First-principles data

[RPBE//rev-vdW-DF2] SiH₃CH₃(ads) → SiH₂CH₃(ads) + H(ads) over Cp-precovered (1.9 per nm²) Ni/Si-terminated NiSi(111), simulation cell of 1.54 nm² in the surface plane (remark: an adsorbed state may be short-lived): activation barrier from the adsorbed reactant = 0.34 eV
[CCSD(T)//ωB97X-D3(BJ)] the gas-phase dissociative ionization e⁻ + BMe2(CH2Ph) → BMe2⁺ + CH2Ph + 2 e⁻ (remark: not checked against measurements): thermochemical threshold energy at 0 K = 10.00 eV
[PBEsol on r²SCAN geometries] C1 Hf1 in Fm-3m, tantalum diffusion by exchange with a vacancy, at a Hf lattice site with a paired Hf vacancy, rich limits bounded by the pure elements or by spontaneously forming vacancies, no competing compounds included (remark: the same calculation in r2SCAN missed its lab check; diffusion in real samples may be far faster): activation energy of diffusion with equilibrium vacancies (Hf-rich) = 14.47 eV, activation energy of diffusion with equilibrium vacancies (C-rich) = 13.25 eV
[PBEsol on r²SCAN+rVV10 geometries] short-circuited metal-insulator-metal stack (metal: Mo(110), insulator: wurtzite Al₀.₆₇Sc₀.₃₃N(0001)), 8 cation planes thick, ordered alloy with zigzag chains of the rarer cation, bcc Mo strained to fit the film, single domain, with 1/3 O added for each outermost cation at its top interface (remark: not checked against measurements; an interface reacted; such voltages were far off in lab checks, mostly with the wrong sign): built-in voltage (top electron barrier minus bottom, at zero displacement field) = 0.12 V
[GGA-PBEsol] Sn-alloyed polar Pca2₁ HfO₂ with Sn on 6.25% of cation sites, (001) layer under equibiaxial strain of +2%, one Hf₃₀Sn₂O₆₄ special quasi-random cell, domain-wall-free switching with interchange of spacer and polar sublayers (remark: not checked against measurements): switching barrier = 10.1 meV per formula unit, energy of the reversed state relative to the start, with the dopants left in place = 0.0 meV per formula unit, spontaneous polarization (half the charge switched along c) = 43.9 μC/cm²
[r²SCAN-D4//ωB97X-D3(BJ)] the product complex of the gas-phase silylation ScCp2Cl + SiH4 → Sc(SiH3)CpCl + CpH, singlet (remark: not checked against measurements): enthalpy at 298 K relative to the separated reactants = 117.3 kJ/mol
[HSE06 on r²SCAN geometries] amorphous indium gallium zinc oxide with an atomic ratio of In:Ga:Zn = 1:4:1, O atom (bonded to 3 Ga; 2.30 Å from the defect) at an O vacancy with one H 2.0 Å away (charge -1; as H on metal; the missing O was bonded to 1 In and 2 Ga; the metals nearest to the vacant site are Ga at 1.5 Å, In at 1.6 Å, Ga at 2.3 Å, Ga at 3.3 Å and Zn at 3.6 Å) (remark: such values missed their lab check; a learned potential made the glass; metals trap two of the electrons, and in HSE06 such forms are almost never as stable as charge +1): quadrupole coupling C_Q of ¹⁷O = 7.35 MHz
[RPBE//r²SCAN+rVV10] Ru(10-10) at a terrace loading of 4.4 F/nm², etch step *RuO + *F → RuOF(g) (the Ru is an adatom, and takes F from the terrace), lateral cell area of 0.92 nm² (remark: not checked against measurements; its electronic state is in doubt; r2SCAN+rVV10's magnetism here may be an artefact; the saddle may be that of another motion): activation barrier = 0.04 eV, reverse barrier (from the adsorbed products) = -0.06 eV
[GGA-PBEsol] α-cristobalite SiO₂(101) surface with 4.9 single silanol groups per nm², band of the symmetric C-H stretch of CH3 bonded to C (6 modes per cell) at the reacting site after the step O-H* + Hf(OiPr)4 → O-Hf(OiPr)3* + iPrOH, lateral cell size 1.6 nm² (remark: not checked against measurements; another conformer than in r2SCAN+rVV10; the product may have lower forms; rough, from few k-points): infrared intensity (per cell, summed over both in-plane directions) = 92 km/mol
[r²SCAN+rVV10] non-crystalline WO₃, one H2 molecule, energetically preferred site in one glass model, centered 2.9 Å from the nearest atom of the unperturbed network, closest approach H–O at 2.67 Å, guest at rest (remark: a learned potential made the glass; its cells are open ones, with large voids; a structure isn't fully relaxed): Bader charge of the molecule = 0.01 e, bond length in the molecule = 0.746 Å, largest displacement of an atom of the glass = 0.06 Å, strain energy of the glass = 0.00 eV
[GGA-PBEsol] non-polar orthorhombic (Pbcn) HfO2 with N on 3.12% of the anion sites and H on 3.12% of the anion sites, relaxed lattice, Hf₃₂O₆₀N₂H₂ simulation cell (remark: not checked against measurements): energy relative to the polar Pca21 phase = 94.2 meV per formula unit
[rev-vdW-DF2] SiH₃N(CH₃)₂* → SiH₂N(CH₃)₂* + H* elementary reaction on Si-terminated CoSi₂ ((111) facet) with 4.0 cyclopentadienyl groups per nm² preadsorbed, simulation cell of 1.49 nm² in the surface plane (remark: the layer has a lower arrangement that the search missed; the saddle has no imaginary mode on a rigid slab; the layer rearranges into a higher form than its reference, and a lower one may exist): Si-H distance in the transition state (breaking bond) = 2.61 Å, net Bader charge on the adsorbate in the transition state = -0.39 e, zero-point correction to the forward barrier = -0.07 eV
[RPBE ΔSCF on r²SCAN+rVV10 geometries] 0.25 ML O(fcc)/Ir(111)-(2×2), C atom (in C7H9Ru; bonded to 3 C and Ru) of the adsorbed product of the step Ru(EtCp)2 → Ru(EtCp)* + EtCp*, surface coverage 0.98 nm⁻² (remark: not checked against measurements; the product may have lower forms): core-level C 1s binding-energy shift (relative to C bonded to 3 C and Ru in gaseous Ru(EtCp)2, after adding the adsorbate-free surface's work function) = 0.26 eV
[rev-vdW-DF2//r²SCAN+rVV10] Ge(111) with one Br on each top Ge atom, etch step (*Ge)2GeBr2 + H2O(g) → (*Ge)GeBr2(OH) + *GeH (H2O breaking the Ge-Ge back bond; once the site has reacted with 1 Br2), lateral cell area of 1.25 nm² (remark: not checked against measurements; an adsorbed atom starts beneath the surface; includes the strain of a crowded layer; other bonds change too): reaction energy (from the separated reactants to the product) = -2.32 eV
[r²SCAN+rVV10 on rev-vdW-DF2 geometries] clean GaN(10-10) surface, ordered monolayer of the sulfonic acid C18H38O3S (R-SO3H → RSO3* + H*, R = octadecyl, H* on a surface anion) (remark: not checked against measurements; a small difference, which magnifies errors): reaction energy per added molecule (on going from 2.43 to 3.04 per nm², negative if favourable) = -5.4 eV, reaction energy per added molecule (on going from 3.04 to 4.06 per nm², negative if favourable) = -4.7 eV
[r²SCAN with a full core hole] amorphous indium gallium zinc oxide with an atomic ratio of In:Ga:Zn = 1:1:2, O atom (neighbours Ga at 1.85 Å (which has 4 O), Zn at 1.90 Å (4 O), Ga at 1.93 Å (3 O); 3.07 Å from the defect) at an O vacancy (charge 0; the missing O was bonded to 1 Ga and 2 Zn; nearest metals Zn at 1.6 Å, Ga at 1.6 Å, Zn at 2.1 Å, Zn at 3.3 Å and Ga at 3.3 Å), broadened by 1 eV, energy scale aligned to the experimental peak of ZnO (remark: such values missed their lab check; a learned potential made the glass; includes a lasting rearrangement of the glass): onset of the O K-edge absorption (where the cross-section reaches 0.25 Mb) = 532.08 eV, centroid of the O K-edge absorption (over 528 to 548 eV) = 538.63 eV, peak energy of the O K-edge absorption (1st of 2 peaks) = 536.1 eV, peak energy of the O K-edge absorption (2nd of 2 peaks) = 539.3 eV
[HSE] a regular Ge-Ge bond with added NH near the interface of nitrided GeO2 on Ge(001), 1.1 Å into the Ge from interface 2 (remark: one site in one model; this method missed its lab check): isotropic Ge-73 hyperfine coupling of the atom with the most spin (charge state +1) = -345.4 MHz
[ωB97M-V//ωB97X-D3(BJ)] gas-phase abstraction Ru(MeCp)2 + NH2 → Ru(cyclo[C(CH2)CHCHCHCH])(MeCp) + NH3 (remark: this method missed its lab check on activation energies): activation enthalpy at 298 K (from separated reactants, doublet path) = 26.9 kJ/mol
[RPBE ΔSCF on r²SCAN+rVV10 geometries] clean (001)-oriented C54 TiSi₂ surface, O atom (bonded to C; O-C 1.15 Å; one of 2 alike) of intact adsorbed Mo(CO)6, surface coverage 0.64 nm⁻² (remark: its lab check passed, but had no case like this; the thin slab distorts; the surface is metastable, as it has a lower form; at best metastable, as a reacted form is lower; a charge-transfer final state, so the main line may lie higher): core-level O 1s binding energy (from the Fermi level, calibrated to one measured line) = 532.65 eV
[r²SCAN] oxygen-doped 4H-SiC (P6_3mc) containing 1.3×10²¹ cm⁻³ of substitutional O_Si (2.78% of that sublattice), periodic array of neutral dopants, site beside 4 C (hexagonal), at the undoped r2SCAN lattice, site symmetry m (remark: not checked against measurements; another form is close in energy, and other methods may prefer it): mean linear lattice strain if the cell were freed = 0.055 %, lattice strain along c if the cell were freed = -0.226 %, lattice strain perpendicular to c if the cell were freed = 0.195 %, linear lattice strain per dopant density = 0.41 Å³, computed change in the band gap from the dopants' lattice strain alone = 0.022 eV
[binary-encounter-Bethe (BEB) theory on G0W0 levels//ωB97X-D3(BJ)] gaseous PF2, name: phosphorus difluoride (remark: not checked against measurements): electron energy at the peak of the ionization cross section = 96 eV
[r²SCAN] ZB GaAs, pair made of a vacancy on the gallium sublattice and substitutional silicon on the arsenic site, net magnetization 0 μB (q = -2), 1 μB (q = -3) (remark: the pair isn't bound at some charges; such values missed their lab check): relaxation energy (charge -2, from the geometry of charge -3) = 0.11 eV, Huang Rhys factor (charge -2, from the geometry of charge -3) = 7.1, effective phonon energy (charge -2, along the -2/-3 configuration coordinate) = 15 meV, relaxation energy (charge -3, from the geometry of charge -2) = 0.13 eV, Huang Rhys factor (charge -3, from the geometry of charge -2) = 7.9, effective phonon energy (charge -3, along the -2/-3 configuration coordinate) = 15 meV
[ωB97M-V/SMD//B3LYP-D4] the aqueous cleavage of the Si-N bond of Si(NHSiH3)2(NH2)-NHSiH3 (a cluster model of silicon nitride) by HF with HCl, 3 further explicit waters, etchant at 1 mol/L, its parts already together, associative path (remark: this method missed its lab check; the change with temperature is unreliable; ωB97M-V's Si-N barriers are far below those from measured etch rates): Gibbs energy barrier at 80 °C (largest rise from the reactants or any minimum reached first) = 24.8 kJ/mol, log10 of the Eyring rate per bond in s⁻¹ (80 °C, 1 mol/L of preassociated etchant) = 9.2
[binary-encounter-Bethe (BEB) theory on G0W0 levels//ωB97X-D3(BJ)] gaseous SnF4(CO), name: carbonyltetrafluorotin (remark: this method missed its lab check): peak total electron-impact ionization cross section = 10.2 Å²